HSE06 on r2SCAN geometries run on In-Zn-O in the amorphous phase (In:Zn at. ratio 1:3), O atom (bonded to 1 In and 3 Zn at 1.95 to 2.19 Å), quenched sample no. 1, free of defects (remark: such values missed their lab check; a learned potential made the glass) finished: ¹⁷O NMR quadrupolar coupling parameter C_Q = 3.27 MHz
LAK on r2SCAN geometries run on Ga-Zn-O in the amorphous phase (Ga:Zn at. ratio 1:1), O atom (neighbours Ga at 1.88 Å (which has 3 O), Ga at 1.92 Å (5 O), Zn at 1.99 Å (4 O); 1.79 Å from the defect) at an O vacancy holding one H (charge -1; as H on metal; the missing O was bonded to 2 Ga and 2 Zn; nearest metals Ga at 1.3 Å, Zn at 1.8 Å, Zn at 2.1 Å, Zn at 3.2 Å and Zn at 3.4 Å) (remark: such values missed their lab check; a learned potential made the glass; metals trap two of the electrons, and in HSE06 such forms are almost never as stable as charge +1; the sign means little, as η is near 1) finished: ¹⁷O NMR quadrupolar coupling parameter C_Q = 4.11 MHz, quadrupolar asymmetry parameter ηQ = 0.93
r2SCAN meta-GGA run on amorphous In-Ga-Zn oxide (In:Ga:Zn = 2:1:3), O atom (of a hydroxyl; neighbours Zn at 2.01 Å (which has 4 O), Ga at 2.19 Å (5 O), In at 2.21 Å (6 O); H at 0.980 Å; 0.98 Å from the defect) at interstitial H (charge +1; as a hydroxyl; nearest metals Zn at 2.3 Å, In at 2.3 Å, Zn at 2.4 Å, Ga at 2.7 Å and Zn at 3.0 Å) (remark: such values missed their lab check; a learned potential made the glass) finished: ¹⁷O NMR quadrupolar coupling parameter C_Q = -4.96 MHz, quadrupolar asymmetry parameter ηQ = 0.44
HSE06 on r2SCAN geometries run on amorphous indium gallium zinc oxide with an atomic ratio of In:Ga:Zn = 1:1:2, O atom (bonded to 1 In and 3 Zn; 3.59 Å from the defect) at an O vacancy holding one H (charge +1; as H on metal; the missing O was bonded to 1 In, 1 Ga and 2 Zn; nearest metals Zn at 1.9 Å, Ga at 1.9 Å, In at 2.2 Å, Zn at 2.4 Å and In at 3.4 Å) (remark: such values missed their lab check; a learned potential made the glass) finished: ¹⁷O NMR quadrupolar coupling parameter C_Q = 1.78 MHz
r2SCAN meta-GGA run on amorphous indium gallium zinc oxide with an atomic ratio of In:Ga:Zn = 1:2:1, O atom (bonded to 1 In, 2 Ga and 1 Zn; 2.51 Å from the defect) at an O vacancy holding one H (charge -1; as H on metal; the missing O was bonded to 1 Ga and 3 Zn; nearest metals Zn at 1.7 Å, Zn at 1.8 Å, Zn at 2.3 Å, Ga at 2.8 Å and In at 3.5 Å) (remark: such values missed their lab check; a learned potential made the glass; metals trap two of the electrons, and in HSE06 such forms are almost never as stable as charge +1; the sign means little, as η is near 1) finished: ¹⁷O NMR quadrupolar coupling parameter C_Q = 2.38 MHz, quadrupolar asymmetry parameter ηQ = 0.92
r2SCAN meta-GGA run on amorphous indium gallium zinc oxide with an atomic ratio of In:Ga:Zn = 5:1:6, O atom (bonded to 1 Ga and 3 Zn; 2.69 Å from the defect) at interstitial H (charge +1; as a hydroxyl; nearest metals Zn at 2.4 Å, Zn at 2.5 Å, In at 2.5 Å, Zn at 2.5 Å and Ga at 2.6 Å) (remark: such values missed their lab check; a learned potential made the glass) finished: ¹⁷O NMR quadrupolar coupling parameter C_Q = -2.78 MHz, quadrupolar asymmetry parameter ηQ = 0.53
LAK on r2SCAN geometries run on reduced-density amorphous InGaZnO4 (ρ = 5.24 g cm⁻³), O atom (bonded to 1 In and 2 Zn; 3.18 Å from the defect) at an O vacancy holding two H (charge 0; as two H on metals; the missing O was bonded to 2 In and 2 Zn; nearest metals Zn at 2.1 Å, In at 2.2 Å, Zn at 2.6 Å, In at 3.2 Å and Ga at 3.4 Å) (remark: such values missed their lab check; a learned potential made the glass; includes a lasting rearrangement of the glass) finished: ¹⁷O NMR quadrupolar coupling parameter C_Q = 4.16 MHz
LAK on r2SCAN geometries run on amorphous indium gallium zinc oxide with an atomic ratio of In:Ga:Zn = 2:1:1, O atom (bonded to 3 In; 3.23 Å from the defect) at an O vacancy (charge 0; the missing O was bonded to 4 In; nearest metals In at 1.7 Å, In at 1.9 Å, In at 2.4 Å, In at 2.7 Å and In at 3.6 Å) (remark: such values missed their lab check; a learned potential made the glass) finished: ¹⁷O NMR quadrupolar coupling parameter C_Q = 3.95 MHz
LAK on r2SCAN geometries run on amorphous indium gallium zinc oxide with an atomic ratio of In:Ga:Zn = 3:1:1, O atom (bonded to 3 In and 1 Zn at 1.98 to 2.46 Å), quenched sample no. 3, free of defects (remark: such values missed their lab check; a learned potential made the glass) finished: ¹⁷O NMR quadrupolar coupling parameter C_Q = 2.46 MHz
r2SCAN meta-GGA run on amorphous In-Ga-Zn oxide (In:Ga:Zn = 4:1:1), O atom (bonded to 4 In; 3.94 Å from the defect) at interstitial H (charge -1; as H on metal; nearest metals In at 1.8 Å, In at 1.9 Å, Zn at 3.1 Å, In at 3.3 Å and Ga at 3.3 Å) (remark: such values missed their lab check; a learned potential made the glass; usually not the lowest form at this charge) finished: ¹⁷O NMR quadrupolar coupling parameter C_Q = -1.93 MHz, quadrupolar asymmetry parameter ηQ = 0.36
r2SCAN meta-GGA run on In-Zn-O in the amorphous phase (In:Zn at. ratio 1:1), O atom (bonded to 3 In and 1 Zn; 3.54 Å from the defect) at interstitial H (charge +1; as a hydroxyl; nearest metals Zn at 2.4 Å, Zn at 2.6 Å, In at 2.6 Å, In at 2.8 Å and In at 3.0 Å) (remark: such values missed their lab check; a learned potential made the glass) finished: ¹⁷O NMR quadrupolar coupling parameter C_Q = -1.74 MHz, quadrupolar asymmetry parameter ηQ = 0.70
LAK on r2SCAN geometries run on amorphous indium gallium zinc oxide with an atomic ratio of In:Ga:Zn = 1:3:6, O atom (bonded to 1 In, 1 Ga and 1 Zn at 1.78 to 2.08 Å), quenched sample no. 2, free of defects (remark: such values missed their lab check; a learned potential made the glass) finished: ¹⁷O NMR quadrupolar coupling parameter C_Q = 4.91 MHz
r2SCAN meta-GGA run on amorphous indium gallium zinc oxide with an atomic ratio of In:Ga:Zn = 4:2:3, O atom (bonded to 1 In, 1 Ga and 2 Zn; 3.24 Å from the defect) at an O vacancy (charge 0; the missing O was bonded to 1 In, 1 Ga and 1 Zn; nearest metals In at 1.4 Å, Zn at 1.9 Å, Zn at 2.7 Å, Ga at 3.1 Å and In at 3.4 Å) (remark: such values missed their lab check; a learned potential made the glass) finished: ¹⁷O NMR quadrupolar coupling parameter C_Q = 1.28 MHz, quadrupolar asymmetry parameter ηQ = 0.36
LAK on r2SCAN geometries run on amorphous In-Ga-Zn oxide (In:Ga:Zn = 10:1:1), O atom (bonded to 3 In and 1 Ga at 1.89 to 2.31 Å), defect-free, quenched sample 3 (remark: such values missed their lab check; a learned potential made the glass; the sign means little, as η is near 1) finished: ¹⁷O NMR quadrupolar coupling parameter C_Q = -2.12 MHz
LAK on r2SCAN geometries run on amorphous Ga-Zn oxide (Ga:Zn = 2:1), O atom (neighbours Ga at 1.87 Å (which has 5 O), Ga at 1.92 Å (3 O), Zn at 1.93 Å (4 O); 3.07 Å from the defect) at an O vacancy (charge 0; the missing O was bonded to 3 Ga; nearest metals Ga at 1.6 Å, Ga at 1.7 Å, Ga at 2.4 Å, Ga at 2.8 Å and Zn at 3.1 Å) (remark: such values missed their lab check; a learned potential made the glass; includes a lasting rearrangement of the glass) finished: ¹⁷O NMR quadrupolar coupling parameter C_Q = 4.68 MHz, quadrupolar asymmetry parameter ηQ = 0.57
LAK on r2SCAN geometries run on amorphous indium gallium zinc oxide with an atomic ratio of In:Ga:Zn = 3:1:2, O atom (bonded to 1 In, 1 Ga and 1 Zn; 2.75 Å from the defect) at an O vacancy holding two H (charge 0; as two H on metals; the missing O was bonded to 2 In and 1 Ga; nearest metals Ga at 1.8 Å, In at 2.1 Å, In at 2.4 Å, Ga at 3.4 Å and Zn at 3.5 Å) (remark: such values missed their lab check; a learned potential made the glass) finished: ¹⁷O NMR quadrupolar coupling parameter C_Q = 4.44 MHz
LAK on r2SCAN geometries run on amorphous indium gallium zinc oxide with an atomic ratio of In:Ga:Zn = 2:3:1, O atom (bonded to 3 Ga; 3.09 Å from the defect) at interstitial H (charge -1; as H on metal; nearest metals Ga at 1.8 Å, In at 2.0 Å, Ga at 2.8 Å, Ga at 3.0 Å and Ga at 3.2 Å) (remark: such values missed their lab check; a learned potential made the glass; usually not the lowest form at this charge) finished: ¹⁷O NMR quadrupolar coupling parameter C_Q = 5.11 MHz
LAK on r2SCAN geometries run on amorphous In-Ga-Zn oxide (In:Ga:Zn = 5:1:3), O atom (bonded to 1 Ga and 2 Zn; 1.67 Å from the defect) at interstitial H (charge -1; as a hydroxyl; nearest metals Zn at 2.4 Å, In at 2.6 Å, Zn at 2.6 Å, In at 2.7 Å and Zn at 2.9 Å) (remark: such values missed their lab check; a learned potential made the glass; it may ionize in a larger cell; metals trap two of the electrons, and in HSE06 such forms are almost never as stable as charge +1; includes a lasting rearrangement of the glass) finished: ¹⁷O NMR quadrupolar coupling parameter C_Q = 3.67 MHz
r2SCAN with semicore states run on non-crystalline Ga2O3, O atom (bonded to 3 Ga at 1.86 to 1.94 Å), quenched sample no. 1, free of defects (remark: such values missed their lab check; a learned potential made the glass) finished: ¹⁷O NMR quadrupolar coupling parameter C_Q = 6.09 MHz
r2SCAN meta-GGA run on In-Ga-O in the amorphous phase (In:Ga at. ratio 1:2), O atom (bonded to 1 In and 2 Ga; 3.46 Å from the defect) at an O vacancy (charge 0; the missing O was bonded to 2 In and 2 Ga; nearest metals Ga at 1.5 Å, In at 1.9 Å, In at 2.3 Å, Ga at 2.5 Å and Ga at 3.4 Å) (remark: such values missed their lab check; a learned potential made the glass) finished: ¹⁷O NMR quadrupolar coupling parameter C_Q = 2.59 MHz, quadrupolar asymmetry parameter ηQ = 0.69
LAK on r2SCAN geometries run on amorphous In-Ga oxide (In:Ga = 3:1), O atom (bonded to 2 In and 1 Ga; 2.91 Å from the defect) at an O vacancy holding two H (charge 0; as two H on metals; the missing O was bonded to 1 In and 2 Ga; nearest metals Ga at 1.9 Å, Ga at 2.0 Å, In at 2.3 Å, In at 3.2 Å and Ga at 3.2 Å) (remark: such values missed their lab check; a learned potential made the glass) finished: ¹⁷O NMR quadrupolar coupling parameter C_Q = 4.37 MHz
r2SCAN meta-GGA run on amorphous indium gallium zinc oxide with an atomic ratio of In:Ga:Zn = 1:1:4, O atom (bonded to 4 Zn; 2.48 Å from the defect) at an O vacancy (charge +2; the missing O was bonded to 1 In and 3 Zn; nearest metals Zn at 1.9 Å, Zn at 2.1 Å, In at 2.2 Å, Zn at 2.5 Å and Zn at 3.6 Å) (remark: such values missed their lab check; a learned potential made the glass) finished: ¹⁷O NMR quadrupolar coupling parameter C_Q = 1.86 MHz, quadrupolar asymmetry parameter ηQ = 0.60
r2SCAN with semicore states run on Ga-Zn-O in the amorphous phase (Ga:Zn at. ratio 1:5), O atom (bonded to 4 Zn at 1.94 to 2.03 Å), quenched sample no. 1, free of defects (remark: such values missed their lab check; a learned potential made the glass) finished: ¹⁷O NMR quadrupolar coupling parameter C_Q = -2.04 MHz
r2SCAN meta-GGA run on Ga-Zn-O in the amorphous phase (Ga:Zn at. ratio 5:1), O atom (bonded to 4 Ga; 3.13 Å from the defect) at interstitial H (charge +1; as a hydroxyl; nearest metals Ga at 2.5 Å, Zn at 2.6 Å, Ga at 2.8 Å, Ga at 3.4 Å and Zn at 3.5 Å) (remark: such values missed their lab check; a learned potential made the glass; includes a lasting rearrangement of the glass) finished: ¹⁷O NMR quadrupolar coupling parameter C_Q = -1.28 MHz, quadrupolar asymmetry parameter ηQ = 0.21